Computed values

[LAK ΔSCF on r2SCAN geometries] amorphous In-Ga-O with In:Ga = 2:1, O atom (neighbours Ga at 2.03 Å (which has 5 O), In at 2.08 Å (4 O), In at 2.14 Å (6 O); 2.39 Å from the defect) at an O vacancy (charge +2; the missing O was bonded to 4 In; nearest metals In at 2.2 Å, In at 2.4 Å, In at 2.6 Å, In at 2.7 Å and In at 3.5 Å) (remark: not checked against measurements; a learned potential made the glass; without the cell's charged background, about 0.2 eV higher per unit of positive charge): core-level O 1s binding-energy shift (relative to its element's mean in the defect-free film) = -0.14 eV
[r2SCAN+rVV10] bare Rh(111) following oxygen adsorption, 8.0 × 10¹⁴ cm⁻² O added, reaction 1/2 O2(g) → O(surface), lateral cell area of 0.75 nm² (remark: this method missed its lab check; r2SCAN+rVV10's magnetism here may be an artefact): mean reaction energy (from zero up to this coverage) = -2.00 eV, mean reaction energy (from 5.4 per nm² up to this coverage) = -1.68 eV
[r2SCAN+rVV10] hydroxylated hexagonal La2O3(0001), with 10.0 OH per nm², band of the bend of OH bonded to three La (the 3rd highest in wavenumber of 4 such; 2 modes per cell) at the reacting site before the step O-H* + HfCl4 → O-HfCl3* + HCl, 1.2 nm² cell (remark: such values missed their lab check in r2SCAN+rVV10; one of several forms of this termination): harmonic wavenumber (intensity-weighted mean) = 560 cm-1, harmonic wavenumber with D in place of H = 434 cm-1
[LAK on r2SCAN geometries] amorphous 1:4:1 indium-gallium-zinc oxide, O atom (bonded to 1 In and 2 Ga at 1.86 to 2.06 Å), pristine, quenched model 3 (remark: such values missed their lab check; a learned potential made the glass): quadrupole coupling C_Q of ¹⁷O = 3.87 MHz
[r2SCAN on HSE06 geometries] wurtzite AlN (#186), N–N defect pair (N(i)–N(i)), charge -1, spin 1/2, about C1 symmetry, nucleus: Al with 5 N at 1.90 to 2.00 Å, 1.91 Å from the atom with the most spin (remark: the sign means little, as η is near 1): quadrupole coupling eQVzz/h of ²⁷Al = -9.50 MHz
[HSE06 hybrid DFT] interstitial F near the Si4O5N2/Si(001) interface, 0.6 Å deep into amorphous Si4O5N2 (interface 2), Q = +1 bonded to 1 Si, Q = -1 bonded to 1 Si, Fermi level at the Si valence band maximum, with respect to F2 molecules (remark: one site in one model; includes a wider rearrangement of the stack; not checked against measurements): formation energy (charge +1) = -4.04 eV
[CCSD(T)//ωB97X-D3(BJ)] gas-phase conversion of SiBr2I2 to SiBrI3 via protonolysis by HI with release of HBr (remark: the same calculation in ωB97M-V missed its lab check on activation energies; its basis overbinds saddles with such heavy atoms, so the barrier is probably too low): activation enthalpy at 298 K (from separated reactants, singlet path) = 170.6 kJ/mol
[r2SCAN+rVV10] HfS2 (P-3m1), cleavage on the (10-10) plane, 1T polytype, cut between atomic planes 1.05 Å apart, with S outermost on both sides: rigid separation energy (at a rigid opening of 1.05 Å) = 1.360 J/m², rigid separation energy (at a rigid opening of 1.4 Å) = 1.690 J/m², rigid separation energy (at a rigid opening of 1.9 Å) = 1.965 J/m², rigid separation energy (at a rigid opening of 2.6 Å) = 2.149 J/m², rigid separation energy (at a rigid opening of 3.6 Å) = 2.257 J/m², rigid separation energy (rigidly separated, far apart) = 2.345 J/m²
[PBEsol + Kubo-Greenwood] hexagonal Ru (#194), Nb randomly substituted for Ru, N_defects/N_sites = 3.1/100, static ions, directional average: residual resistivity = 7.5 μΩ cm, residual resistivity per defect concentration = 2.4 μΩ cm per % of sites
[B3LYP-D4/C-PCM] oxidation of the Si-Si bond in the silicon cluster model SiH(SiH3)(OH)-SiH3 by aqueous H2O2/NH3, multi-step oxidation pathway, 3 extra explicit waters, 1 mol L⁻¹ pre-associated etchant (remark: this method missed its lab check): Gibbs energy rise at 25 °C (between the two points that set ωB97M-V's barrier) = 52.2 kJ/mol
[HSE06 (relaxed in HSE06) + transition-state theory with r2SCAN prefactors] interstitial H in amorphous InGaZnO4 (cooled at 3 K/ps), mean over samples (remark: a learned potential made the glass; the activation energy is too high, to judge by measurements): log10 of the defect's diffusivity in cm²/s (charge +1, at 100 °C) = -17.4, log10 of the defect's diffusivity in cm²/s (charge +1, at 200 °C) = -14.0
[r2SCAN+rVV10] α-cristobalite SiO2(101) with a single-silanol density of 4.9 nm⁻², band of the bend of CH bonded to two C and Ru (mixed with the skeletal bend at CH bonded to two C and Ru; the 6th highest in wavenumber of 6 such; 5 modes per cell) at the reacting site after the step O-H* + RuCpEt(CO)2 → O-Ru(C5H5)(CO)2* + C2H6, lateral cell size 1.6 nm² (remark: such values missed their lab check in r2SCAN+rVV10; the product may have lower forms): harmonic wavenumber of the band's lowest mode = 824 cm-1, harmonic wavenumber of the band's highest mode = 876 cm-1
[dielectric-dependent r2SCAN hybrid on r2SCAN geometries] cubic CdTe (#216), interstitial copper at the 30° Shockley partial with an cadmium core, Burgers vector 1/6⟨112⟩, line along ⟨110⟩, glide plane (111), core structure: glide set, unreconstructed, one defect per 18.5 Å of line (remark: the same calculation in r2SCAN missed its lab check in Si; includes the potential of a charged line, which depends on the cell): binding energy to the dislocation (positive if they attract, charge +1) = 0.08 eV
[transition-state theory with Eckart tunneling on ωB97M-V//ωB97X-D3(BJ)] gas-phase conversion of TaH(CH3O)4 to TaH2(CH3O)3 via protonolysis by H2 with release of CH3OH (remark: this method missed its lab check on rates): log10 of the rate constant in cm³ molecule⁻¹ s⁻¹ (100 °C, high-pressure limit) = -29.7, log10 of the rate constant in cm³ molecule⁻¹ s⁻¹ (200 °C, high-pressure limit) = -26.0, log10 of the rate constant in cm³ molecule⁻¹ s⁻¹ (300 °C, high-pressure limit) = -23.6, log10 of the rate constant in cm³ molecule⁻¹ s⁻¹ (400 °C, high-pressure limit) = -21.8
[HSE06 hybrid DFT] rutile TiO2, missing O atom (v(O)), net spin moment: 1 μB for charge +1, 2 μB for charge 0 (remark: depends on the cell's size; the host also self-traps holes; such energies were too low in their lab check): vertical emission energy if radiative (hole capture at charge 0) = 2.25 eV
[PBEsol on HSE06 geometries] C (Fd-3m), As on C's site next to N on C's site, charge +1, spin 1/2, about Cs symmetry, nucleus: C with 4 C at 1.48 to 1.55 Å, 1.48 Å from the atom with the most spin, mean of 2 alike: isotropic ¹³C hyperfine coupling a = -18.9 MHz, axial ¹³C hyperfine coupling b (A∥ = a + 2b) = 1.27 MHz, net spin on the atom (in its Voronoi cell) = 0.007 electrons
[HSE06 on r2SCAN geometries] amorphous Ga2O3, O atom (neighbours Ga at 1.85 Å (which has 5 O), Ga at 1.87 Å (4 O), Ga at 1.91 Å (3 O); 5.02 Å from the defect) at an O vacancy holding one H (charge 0; as H on metal; the missing O was bonded to 3 Ga; nearest metals Ga at 1.9 Å, Ga at 2.1 Å, Ga at 2.1 Å, Ga at 3.1 Å and Ga at 3.6 Å) (remark: a learned potential made the glass; this form is never the stable one in HSE06): net s spin on the atom (in its PAW sphere) = 0.013 electrons, net p spin on the atom (in its PAW sphere) = 0.048 electrons
[DD-PBE0 on HSE06 geometries] wurtzite GaN (P63mc), Zn on Ga's site next to Zn on Ga's site, charge 0, spin 1, about Cs symmetry, nucleus: Ga with 4 N at 1.92 to 1.97 Å, 3.3 Å from the atom with the most spin (remark: probably depends on the cell's size; the isotropic part lacks core polarization): isotropic ⁶⁹Ga hyperfine coupling a = -18.9 MHz, axial ⁶⁹Ga hyperfine coupling b (A∥ = a + 2b) = 0.74 MHz
[r2SCAN meta-GGA] amorphous In-Ga-Zn oxide (In:Ga:Zn = 5:1:3), O atom (bonded to 3 In and 1 Zn; 3.05 Å from the defect) at an O vacancy holding two H (charge +2; as one H on metal and a hydroxyl; the missing O was bonded to 2 In, 1 Ga and 1 Zn; nearest metals In at 2.2 Å, Zn at 2.2 Å, In at 2.3 Å, Ga at 2.3 Å and In at 3.4 Å) (remark: not checked against measurements; a learned potential made the glass; without the cell's charged background, about 0.2 eV higher per unit of positive charge; with the core hole its sign may differ): initial-state O 1s binding-energy shift (relative to its element's mean in the defect-free film) = 0.30 eV, initial-state O 1s binding-energy shift (relative to the same atom without the defect) = 0.07 eV
[HSE06 hybrid DFT] near-interface V_As in a pseudomorphic In0.5Al0.5As/In0.5Ga0.5As(001) heterostructure, 6.6 Å into In0.5Ga0.5As from interface no. 1, site having 2 Ga and 2 In atoms as bonding partners (remark: one site in one model; one charge is only metastable; the defect moves or rebonds away from this site; not converged with the cell's size; this method missed its lab check): transition level above valence band of In0.5Al0.5As (-2/-3) = 1.21 eV, transition level below conduction band of In0.5Al0.5As (-2/-3) = 0.13 eV
[r2SCAN meta-GGA] tetragonal Ta4N3 (#139), Mo incorporated on the Ta sublattice (Mo(Ta)), B1-derived structure with ordered vacancies, energetically preferred inequivalent site: Bader charge of Mo = 0.79 e, magnetic moment of Mo = 0 μB, relaxation volume = -1.8 Å³, shortest Mo-N distance = 2.14 Å
[LAK on r2SCAN geometries] amorphous Ga-Zn-O with Ga:Zn = 1:1, O atom (of those within 4 Å) whose 1s level changes most at an O vacancy (charge +2) (remark: such values missed their lab check; a learned potential made the glass; most sites include a lasting rearrangement of the glass): size of the quadrupole coupling C_Q of ¹⁷O (mean over the 5 sites where it's bonded to 3 Ga) = 5.39 MHz, size of the quadrupole coupling C_Q of ¹⁷O (mean over the 5 sites where it's bonded to 3 Ga and 1 Zn) = 2.75 MHz, size of the quadrupole coupling C_Q of ¹⁷O (mean over the 7 sites where it's bonded to 1 Ga and 2 Zn) = 4.43 MHz
[r2SCAN meta-GGA] amorphous Ga-Zn-O with Ga:Zn = 1:5, O atom (bonded to 1 Ga and 3 Zn; 3.14 Å from the defect) at an O vacancy holding one H (charge -1; as H on metal; the missing O was bonded to 4 Zn; nearest metals Zn at 1.9 Å, Zn at 2.0 Å, Zn at 2.1 Å, Zn at 2.2 Å and Zn at 3.4 Å) (remark: such values missed their lab check; a learned potential made the glass; it may ionize in a larger cell; metals trap two of the electrons, and in HSE06 such forms are almost never as stable as charge +1): quadrupole coupling C_Q of ¹⁷O = 2.36 MHz, field-gradient asymmetry η = 0.55
[r2SCAN meta-GGA] ZB GaAs, Ta incorporated on the Ga sublattice (Ta(Ga)), ground-state configuration in each charge state: transition level above valence band (+2/+1) = 0.05 eV, pressure coefficient of the transition level's height above the valence band (+2/+1) = -20 meV/GPa, pressure coefficient of the transition level's depth below the conduction band (+2/+1) = 130 meV/GPa
[ωB97M-V//r2SCAN+rVV10] XeF2 adsorbate on a hydroxylated monoclinic HfO2(001) surface with a bridging OH coverage of 7.6 per nm², coverage 0.95 per nm², reacted: split into Xe (unbound) and 2 × F (on Hf), 2 Xe-F bonds opened (remark: not checked against measurements; other products may be lower): reactive adsorption energy from the gas (negative if exothermic) = -2.10 eV
[HSE06 hybrid DFT] missing oxygen atom near the interface of o-HfO2(100) on a-Al2O3, 1.3 Å into the amorphous Al2O3 from interface 1, at a site bonded to 3 Al, Fermi level at the VBM of orthorhombic HfO2, against O2 molecules (remark: one site in one model; includes a wider rearrangement of the stack; not converged with the cell's size; a lower structure may be missing; not checked against measurements): formation energy (charge +2) = -1.41 eV
[PBEsol ΔSCF on r2SCAN+rVV10 geometries] bare monoclinic ZrO2(001), surface O atom (bonded to 2 Zr, and to Mo of the adsorbate; 0.4 Å above the adsorbate-free surface's top heavy atom; one of 2 alike) beside reacted MoO2Cl2 (split into ClMoO2 (on O and Zr) and Cl (on Zr)), coverage 0.93 per nm² (remark: its lab check passed, but had no case like this; the surface is metastable, as it has a lower form; other products may be lower): core-level O 1s binding energy (from the vacuum level of the adsorbate-free surface, calibrated to one measured line) = 536.08 eV, core-level O 1s binding-energy shift (relative to the substrate's own line) = 0.27 eV
[rev-vdW-DF2] Si/Ti-terminated Ti5Si3(0001) with adsorbed SiFN(CH3)2 (remark: the program warned about an electronic state): net Bader charge on the adsorbate = -0.87 e, work function change on adsorption (one adsorbate per 1.44 nm²) = -0.27 eV, highest harmonic wavenumber of the adsorbate = 3041 cm-1
[rev-vdW-DF2] splitting of adsorbed H2 into 2 adsorbed hydrogen atoms on the molybdenum (321) surface carrying 3.0 (CH3)3CN species per square nanometer, simulation cell of 1.67 nm² in the surface plane (remark: this method missed its lab check on clean surfaces' barriers; the layer has a lower arrangement that the search missed; the layer rearranges into a higher form than its reference, and a lower one may exist; the search may have missed a lower arrangement of the layer): reverse activation barrier from the separately adsorbed products = 1.52 eV, energy of the transition state relative to the gas-phase reactant = -0.19 eV
[rev-vdW-DF2] atomic Si adsorbed on Ni-terminated δ-Ni2Si(100) (axes b < a < c) precovered with 15.3 Si per nm², simulation cell of 1.05 nm² in the surface plane (remark: this method missed its lab check on clean surfaces; the surface itself rearranges): change in adsorption energy from the clean surface (positive if weaker) = 0.82 eV
[PBEsol on r2SCAN+rVV10 geometries] isolated Al2O3(010) slab of 10 cation layers built from the θ phase (C2/m), indexed with a = 11.8 Å, b = 2.9 Å, c = 5.6 Å, coverage of 3 H2O per 64 Å² on each surface (remark: not checked against measurements; sensitive to the arrangement of H): magnitude of the difference between its faces' vacuum levels = 0.00 eV
[PBEsol on rescaled r2SCAN geometries] orthorhombic MoN (#62), bound Ar–vacancy pair, with the vacancy on the Mo site, (remark: not checked against measurements; the small cell strains the interstitial, raising its energy): log10 of the vacancies per host atom needed to trap half of the Ar (100 °C) = -74.3, log10 of the vacancies per host atom needed to trap half of the Ar (400 °C) = -41.2, log10 of the vacancies per host atom needed to trap half of the Ar (800 °C) = -25.8